According to ωB97M-V/SMD//B3LYP-D4, the aqueous cleavage of the Si-O bond of Si-OH at a corner of the cube Si8O12, whose other corners bear H (a cluster model of SiO2) by OH⁻ (with 3 extra explicit water molecules and 1 M etchant, via an associative route) (remark: this method missed its lab check) has a gas-phase electronic term ΔE‡_gas of the Gibbs energy of activation at 25 °C of 44.0 kJ mol⁻¹, a continuum solvation correction ΔΔG_solv to the free-energy barrier at 25 °C of 20.8 kJ mol⁻¹, a ΔZPE term of the free-energy barrier ΔG‡ at 25 °C of -3.6 kJ mol⁻¹, a thermal enthalpy part of the Gibbs energy barrier at 25 °C of -3.1 kJ mol⁻¹ and an entropy correction (-TΔS) to the Gibbs activation energy at 25 °C of 7.1 kJ mol⁻¹.

At the ωB97M-V/SMD//B3LYP-D4 level, the aqueous cleavage of the Sn-O bond of Sn(CH3)(OH)2-OSn(OH)2CH3 (a cluster model of a tin-oxo resist) by H2O2 (keeping its O-O bond) (3 further explicit waters, etchant at 1 mol/L, a path on which the metal first binds the new group) (remark: this method missed its lab check; the metal has fewer neighbors than in many solids, so may react far more easily than its film; the metal may hold too few waters; ωB97M-V's barriers on metals are below measured ones; forms with a further bridge, which can be much lower, were left out) shows a gas-phase electronic term ΔE‡_gas of the Gibbs energy of activation at 25 °C of 37.8 kJ mol⁻¹, a continuum solvation correction ΔΔG_solv to the free-energy barrier at 25 °C of -16.3 kJ mol⁻¹, a ΔZPE term of the free-energy barrier ΔG‡ at 25 °C of -6.8 kJ mol⁻¹, a thermal enthalpy part of the Gibbs energy barrier at 25 °C of 1.1 kJ mol⁻¹ and an entropy correction (-TΔS) to the Gibbs activation energy at 25 °C of -2.2 kJ mol⁻¹.

According to ωB97M-V/SMD//B3LYP-D4, Si-O bond breaking by H$_3$PO$_4$(aq) plus H$_3$O⁺(aq) in SiO$_2$ modeled as a Si(OSiH$_3$)$_2$(OH)-OSiH$_3$ cluster (1 M pre-complexed etchant, +3 explicit H2O, associative route) (remark: this method missed its lab check) has a gas-phase electronic term ΔE‡_gas of the Gibbs energy of activation at 25 °C of -34.9 kJ mol⁻¹, a continuum solvation correction ΔΔG_solv to the free-energy barrier at 25 °C of 26.3 kJ mol⁻¹, a ΔZPE term of the free-energy barrier ΔG‡ at 25 °C of 16.4 kJ mol⁻¹ and a thermal enthalpy part of the Gibbs energy barrier at 25 °C of -7.2 kJ mol⁻¹.

At the ωB97M-V/SMD//B3LYP-D4 level, the aqueous oxidation of the Si-Si bond of Si(OSiH3)(SiH3)2-SiH3 (a cluster model of silicon under its native oxide) by HO2⁻ (3 additional explicit water molecules, 1 M etchant, stepwise oxidation) (remark: this method missed its lab check) shows a gas-phase electronic term ΔE‡_gas of the Gibbs energy of activation at 25 °C of 21.6 kJ mol⁻¹, a continuum solvation correction ΔΔG_solv to the free-energy barrier at 25 °C of -0.3 kJ mol⁻¹, a ΔZPE term of the free-energy barrier ΔG‡ at 25 °C of -3.3 kJ mol⁻¹, a thermal enthalpy part of the Gibbs energy barrier at 25 °C of -1.5 kJ mol⁻¹ and an entropy correction (-TΔS) to the Gibbs activation energy at 25 °C of 4.3 kJ mol⁻¹.

At the ωB97M-V/SMD//B3LYP-D4 level, aqueous-phase Ge–O bond scission in the cluster model Ge(GeH$_3$)(OH)$_2$–OGeH$_3$ of native GeOx, etchant OH⁻ (with 3 extra explicit water molecules and 1 M etchant, via an associative route) (remark: this method missed its lab check) shows a gas-phase electronic term ΔE‡_gas of the Gibbs energy of activation at 25 °C of -131.3 kJ mol⁻¹, a continuum solvation correction ΔΔG_solv to the free-energy barrier at 25 °C of 84.7 kJ mol⁻¹, a ΔZPE term of the free-energy barrier ΔG‡ at 25 °C of 15.9 kJ mol⁻¹, a thermal enthalpy part of the Gibbs energy barrier at 25 °C of -5.4 kJ mol⁻¹ and an entropy correction (-TΔS) to the Gibbs activation energy at 25 °C of 68.8 kJ mol⁻¹.

According to ωB97M-V/SMD//B3LYP-D4, the hydrolysis of the Ge-Ge bond in GeH$_2$(GeH$_3$)-GeH$_3$ (a cluster model of germanium) in aqueous solution (extra explicit H2O: 6, medium: pure water, mechanism: direct with no adduct) (remark: this method missed its lab check; rough, as its top isn't a saddle; ωB97M-V's barriers for Ge and SiGe are far above those from measured etch rates) has a gas-phase electronic term ΔE‡_gas of the Gibbs energy of activation at 25 °C of 214.4 kJ mol⁻¹, a continuum solvation correction ΔΔG_solv to the free-energy barrier at 25 °C of -100.8 kJ mol⁻¹, a ΔZPE term of the free-energy barrier ΔG‡ at 25 °C of -0.9 kJ mol⁻¹, a thermal enthalpy part of the Gibbs energy barrier at 25 °C of 0.2 kJ mol⁻¹ and an entropy correction (-TΔS) to the Gibbs activation energy at 25 °C of 47.5 kJ mol⁻¹.

At the ωB97M-V/SMD//B3LYP-D4 level, the aqueous oxidation of the Si-Sb bond of SiH2(OH)-SbH2 (a cluster model of antimony-doped silicon) by H2O2 with F⁻ (3 more explicit waters, c(etchant) = 1 mol/L, etchant preassembled, oxidation in multiple steps) (remark: this method missed its lab check) shows a gas-phase electronic term ΔE‡_gas of the Gibbs energy of activation at 25 °C of -24.4 kJ mol⁻¹, a continuum solvation correction ΔΔG_solv to the free-energy barrier at 25 °C of 53.3 kJ mol⁻¹, a ΔZPE term of the free-energy barrier ΔG‡ at 25 °C of -7.0 kJ mol⁻¹, a thermal enthalpy part of the Gibbs energy barrier at 25 °C of 3.2 kJ mol⁻¹ and an entropy correction (-TΔS) to the Gibbs activation energy at 25 °C of 43.5 kJ mol⁻¹.

According to ωB97M-V/SMD//B3LYP-D4, the aqueous cleavage of the Ge-Si bond of Ge(OH)3-SiH3 (a cluster model of SiGe) by NH2O⁻ (3 further explicit waters, etchant at 1 mol/L, associative path) (remark: this method missed its lab check; B3LYP-D4 and ωB97M-V disagree, so the saddle may be misplaced; ωB97M-V's barriers for Ge and SiGe are far above those from measured etch rates) has a gas-phase electronic term ΔE‡_gas of the Gibbs energy of activation at 25 °C of 69.4 kJ mol⁻¹, a continuum solvation correction ΔΔG_solv to the free-energy barrier at 25 °C of 23.7 kJ mol⁻¹, a ΔZPE term of the free-energy barrier ΔG‡ at 25 °C of -1.2 kJ mol⁻¹, a thermal enthalpy part of the Gibbs energy barrier at 25 °C of -2.9 kJ mol⁻¹ and an entropy correction (-TΔS) to the Gibbs activation energy at 25 °C of 10.5 kJ mol⁻¹.

According to ωB97M-V/SMD//B3LYP-D4, Sn-O bond breaking by HF(aq) plus H$_3$O⁺(aq) in SnO$_2$ modeled as a SnF$_3$-OSn(OH)$_3$ cluster (route starting with metal binding of the new group, in 1 M pre-associated etchant with 3 extra explicit solvent waters) (remark: this method missed its lab check; the metal has fewer neighbors than in many solids, so may react far more easily than its film; the metal may hold too few waters; ωB97M-V's barriers on metals are below measured ones; forms with a further bridge, which can be much lower, were left out) has a gas-phase electronic term ΔE‡_gas of the Gibbs energy of activation at 25 °C of -1.5 kJ mol⁻¹, a continuum solvation correction ΔΔG_solv to the free-energy barrier at 25 °C of 70.7 kJ mol⁻¹, a ΔZPE term of the free-energy barrier ΔG‡ at 25 °C of -6.2 kJ mol⁻¹, a thermal enthalpy part of the Gibbs energy barrier at 25 °C of 1.8 kJ mol⁻¹ and an entropy correction (-TΔS) to the Gibbs activation energy at 25 °C of -4.6 kJ mol⁻¹.

At the ωB97M-V/SMD//B3LYP-D4 level, Si-Ge bond breaking by acid hydrolysis (H$_3$O⁺, aqueous) in the SiH$_3$-GeH$_3$ cluster model of SiGe (direct mechanism with no adduct intermediate, 3 additional explicit waters, etchant concentration 1 mol/L) (remark: this method missed its lab check; probably too high, as the hydronium must stay beside the bond; ωB97M-V's barriers for Ge and SiGe are far above those from measured etch rates) shows a gas-phase electronic term ΔE‡_gas of the Gibbs energy of activation at 25 °C of 215.8 kJ mol⁻¹, a continuum solvation correction ΔΔG_solv to the free-energy barrier at 25 °C of -107.7 kJ mol⁻¹, a ΔZPE term of the free-energy barrier ΔG‡ at 25 °C of -0.8 kJ mol⁻¹, a thermal enthalpy part of the Gibbs energy barrier at 25 °C of -3.9 kJ mol⁻¹ and an entropy correction (-TΔS) to the Gibbs activation energy at 25 °C of 55.4 kJ mol⁻¹.

According to ωB97M-V/SMD//B3LYP-D4, Si–N bond cleavage by F⁻ in the silicon nitride cluster model SiF$_3$-N(SiH$_3$)$_2$ in aqueous solution (associative path, 1 extra explicit water, 1 M etchant) (remark: this method missed its lab check; with so few waters the barrier may be far off; ωB97M-V's Si-N barriers are far below those from measured etch rates) has a gas-phase electronic term ΔE‡_gas of the Gibbs energy of activation at 25 °C of 93.8 kJ mol⁻¹, a continuum solvation correction ΔΔG_solv to the free-energy barrier at 25 °C of -24.9 kJ mol⁻¹, a ΔZPE term of the free-energy barrier ΔG‡ at 25 °C of -5.4 kJ mol⁻¹, a thermal enthalpy part of the Gibbs energy barrier at 25 °C of -6.4 kJ mol⁻¹ and an entropy correction (-TΔS) to the Gibbs activation energy at 25 °C of 16.1 kJ mol⁻¹.

According to ωB97M-V/SMD//B3LYP-D4, solution-phase (water) cleavage of Ge-H in cluster GeH(SiH$_3$)$_2$-H representing SiGe, by H2O aided by NH$_3$ (direct mechanism with no adduct intermediate, 3 additional explicit waters, etchant concentration 1 mol/L) (remark: this method missed its lab check; ωB97M-V's barriers for Ge and SiGe are far above those from measured etch rates) has a gas-phase electronic term ΔE‡_gas of the Gibbs energy of activation at 25 °C of 99.2 kJ mol⁻¹, a continuum solvation correction ΔΔG_solv to the free-energy barrier at 25 °C of 5.6 kJ mol⁻¹, a ΔZPE term of the free-energy barrier ΔG‡ at 25 °C of -8.2 kJ mol⁻¹, a thermal enthalpy part of the Gibbs energy barrier at 25 °C of 1.6 kJ mol⁻¹ and an entropy correction (-TΔS) to the Gibbs activation energy at 25 °C of 48.3 kJ mol⁻¹.

At the ωB97M-V/SMD//B3LYP-D4 level, the aqueous oxidation of the Si-As bond of SiH2(OH)-AsH2 (a cluster model of arsenic-doped silicon) by H2O2 with HF (3 further explicit waters, etchant at 1 mol/L, its parts already together, multistep oxidation) (remark: this method missed its lab check) shows a gas-phase electronic term ΔE‡_gas of the Gibbs energy of activation at 25 °C of 44.2 kJ mol⁻¹, a continuum solvation correction ΔΔG_solv to the free-energy barrier at 25 °C of 2.5 kJ mol⁻¹, a ΔZPE term of the free-energy barrier ΔG‡ at 25 °C of -6.1 kJ mol⁻¹, a thermal enthalpy part of the Gibbs energy barrier at 25 °C of 1.4 kJ mol⁻¹ and an entropy correction (-TΔS) to the Gibbs activation energy at 25 °C of 44.0 kJ mol⁻¹.

At the ωB97M-V/SMD//B3LYP-D4 level, HBr-mediated Zn–S bond scission in the ZnS model cluster Zn(OH)(H$_2$O)$_2$-SH in water (direct mechanism with no adduct intermediate, 3 additional explicit waters, preformed etchant complex at 1 mol/L) (remark: this method missed its lab check; the metal has fewer neighbors than in many solids, so may react far more easily than its film; the metal may hold too few waters; ωB97M-V's barriers on metals are below measured ones) shows a gas-phase electronic term ΔE‡_gas of the Gibbs energy of activation at 25 °C of 91.0 kJ mol⁻¹, a continuum solvation correction ΔΔG_solv to the free-energy barrier at 25 °C of -23.8 kJ mol⁻¹, a ΔZPE term of the free-energy barrier ΔG‡ at 25 °C of -6.7 kJ mol⁻¹, a thermal enthalpy part of the Gibbs energy barrier at 25 °C of 1.6 kJ mol⁻¹ and an entropy correction (-TΔS) to the Gibbs activation energy at 25 °C of -3.2 kJ mol⁻¹.

At the ωB97M-V/SMD//B3LYP-D4 level, Si–N bond cleavage in the silicon nitride cluster model Si(NHSiH$_3$)(NH$_2$)$_2$-NH$_2$ by HF with H$_3$PO$_4$ in aqueous solution (1 M pre-complexed etchant, +3 explicit H2O, associative route) (remark: this method missed its lab check; ωB97M-V's Si-N barriers are far below those from measured etch rates) shows a gas-phase electronic term ΔE‡_gas of the Gibbs energy of activation at 25 °C of 74.6 kJ mol⁻¹, a continuum solvation correction ΔΔG_solv to the free-energy barrier at 25 °C of 11.5 kJ mol⁻¹, a ΔZPE term of the free-energy barrier ΔG‡ at 25 °C of -6.3 kJ mol⁻¹, a thermal enthalpy part of the Gibbs energy barrier at 25 °C of 1.4 kJ mol⁻¹ and an entropy correction (-TΔS) to the Gibbs activation energy at 25 °C of -3.7 kJ mol⁻¹.

At the ωB97M-V/SMD//B3LYP-D4 level, OH⁻-induced splitting of WO$_2$(OH)-OWO$_2$OH (WO$_3$ model cluster) at its W–O bond under aqueous conditions (with 3 extra water molecules treated explicitly, 1 mol L⁻¹ etchant, via hydrolysis) (remark: this method missed its lab check; the vibrations don't confirm a saddle; the metal has fewer neighbors than in many solids, so may react far more easily than its film; the metal may hold too few waters; ωB97M-V's barriers on metals are below measured ones; forms with a further bridge, which can be much lower, were left out) shows a gas-phase electronic term ΔE‡_gas of the Gibbs energy of activation at 25 °C of 56.8 kJ mol⁻¹, a continuum solvation correction ΔΔG_solv to the free-energy barrier at 25 °C of -14.5 kJ mol⁻¹, a ΔZPE term of the free-energy barrier ΔG‡ at 25 °C of -6.3 kJ mol⁻¹, a thermal enthalpy part of the Gibbs energy barrier at 25 °C of -0.8 kJ mol⁻¹ and an entropy correction (-TΔS) to the Gibbs activation energy at 25 °C of 0.5 kJ mol⁻¹.